DFT results

[r²SCAN+rVV10] lithium cobalt phosphate (space group C2/c, #15), neutral antisite P on the Co sublattice, calculated in a cell of 42 atoms: net spin magnetisation per cell = 14 Bohr magnetons, largest atomic spin magnetic moment = 2.557 Bohr magnetons
[PBEsol] CsKAs₂P (space group Fmmm, #69), Pb substitutional on As, 1/12 substitution (remark: doubtful: the moment doesn't fit the electron count, so bands are partly filled on this k-mesh): net spin magnetisation per cell = 0.554 Bohr magnetons, largest atomic spin magnetic moment = 0.060 Bohr magnetons
[HSE06] B₇P₂As₃Sb₂ (space group R3m, #160), Ni substitutional on B (next to 1 As and 3 P), 1/28 substitution (remark: doubtful: the moment doesn't fit the electron count, so bands are partly filled on this k-mesh): net spin magnetisation per cell = 2 Bohr magnetons, largest atomic spin magnetic moment = 0.890 Bohr magnetons
[r²SCAN] Ga₇P₅Sb₂ (space group Cm, #8), Zn substitutional on Ga (site 3 of 7), 1/21 substitution (remark: doubtful): net spin magnetisation per cell = 0.250 Bohr magnetons, largest atomic spin magnetic moment = 0.034 Bohr magnetons
[PBEsol] Rb₂CdSbH (space group P2₁/m, #11), Al substitutional on Cd, 1/6 substitution (remark: doubtful: it relaxed to a cell whose proportions differ from the given one's by over 8%): net spin magnetisation per cell = 1 Bohr magnetons, largest atomic spin magnetic moment = 0.045 Bohr magnetons
[r²SCAN] MgCdSTe (space group P3m1), Sb substituting for Te (site 1 of 3), 1 in 12 (remark: doubtful: the moment doesn't fit the electron count, so bands are partly filled on this k-mesh): net spin magnetisation per cell = 0.556 Bohr magnetons, largest atomic spin magnetic moment = 0.169 Bohr magnetons
[r²SCAN+D3(BJ)] Sn₃GeSi₆ (space group Cm, #8), Bi substitutional on Si (site 3 of 6), 1/18 substitution (remark: doubtful): net spin magnetisation per cell = 0.375 Bohr magnetons, largest atomic spin magnetic moment = 0.040 Bohr magnetons
[TASK] BiAlO3 (space group P4mm), Ge substituting for Bi, 1 in 8: net spin magnetisation per cell = 0.998 Bohr magnetons, largest atomic spin magnetic moment = 0.460 Bohr magnetons